Calculations on a vacant O site near the interface of orthorhombic-phase HfO2(100) on amorphous SiO2 (z = 5.7 Å into a-SiO2 (z = 0 at interface 1), bonding neighbors: 2 Si) with hybrid DFT (HSE06) (remark: one site in one model; a metastable level; includes a wider rearrangement of the stack; not converged with the cell's size; this method missed its lab check) yield a transition level above valence band of amorphous SiO2 (-1/-2) of 5.41 eV and a transition level below conduction band of amorphous SiO2 (-1/-2) of 2.06 eV.
Calculations on an Al vacancy near the interface of SiO2 on the polar faces of Al0.25Ga0.75N (1.4 Å into the Al0.25Ga0.75N from interface 2, the N face, (000-1), of Al0.25Ga0.75N against SiO2, at a site bonded to 4 N) with hybrid DFT (HSE06) (remark: one site in one model; the defect moves or rebonds away from this site; includes a wider rearrangement of the stack; this method missed its lab check) yield a transition level above valence band of amorphous SiO2 (0/-1) of 2.77 eV and a transition level below conduction band of amorphous SiO2 (0/-1) of 4.70 eV.
Calculations on interstitial Ga near the interface of a-SiO2 on a-InGaZnO4 (interface model 2) (distance to interface 2 = 2.3 Å, in a-SiO2, CN(O) = 5 at q = +3, CN(O) = 1 at q = +1) with hybrid DFT (HSE06) (remark: one site in one model; one charge is only metastable; not converged with the cell's size; an unsure charge correction; its depth differs with its charge; this method missed its lab check) yield a transition level above valence band of amorphous SiO2 (+3/+1) of 3.72 eV and a transition level below conduction band of amorphous SiO2 (+3/+1) of 3.75 eV.